Calculated properties

When the surface step (CH3)2NNH2* → N(CH3)2* + NH2* on Mo (110) precovered by 2.3 (Cp) per nm² (slab area 1.75 × 10⁻¹⁴ cm² per cell) is calculated with harmonic transition-state theory on optB88-vdW//rev-vdW-DF2 (remark: the same calculation in rev-vdW-DF2 missed its lab check on clean surfaces' barriers; any barrier to entering the layer is left out; may be too fast, as any rise to the separated fragments isn't counted), the log10 of the reactive sticking coefficient at 300 °C, neglecting site blocking by the layer is 0.0.
When a bismuth-vacancy complex (V$_{Si}$–Bi$_{Si}$) in c-Si (ground-state configuration in each charge state) is calculated with HSE06 (remark: the spin is unsure), the CTL (+1/0) referenced to the valence band edge, cell volume changed hydrostatically by -1.5% is 0.190 eV, the CTL (+1/0) referenced to the valence band edge, cell volume changed hydrostatically by +1.5% is 0.201 eV, the thermodynamic transition level +1/0 above the valence band edge for +2% biaxial strain on (001), in the most stable defect orientation is 0.017 eV, the CTL (+1/0) from the valence band edge at -1% strain, [110] uniaxial loading, most favourable orientation is 0.177 eV and the CTL (+1/0) from the valence band edge at +1% strain, [110] uniaxial loading, most favourable orientation is 0.181 eV.
When an ordered monolayer of the thiol C6HF5S (R-SH → RS* + ½ H2, R = pentafluorophenyl) on pristine (111) facet of Ag (surface density 3.97 molecules per nm², 2 in each cell) is calculated with rev-vdW-DF2 (remark: not checked against measurements), the work function of the bare surface is 4.79 eV.
We ran HSE06 on Si on Ga's site near the interface of Si3N4 on the polar faces of GaN (0.8 Å into the GaN from interface 1, the Ga face, (0001), of GaN against Si3N4) (remark: one site in one model; shallow levels aren't counted) and found that its stable charge state across the GaN band gap is 1 e.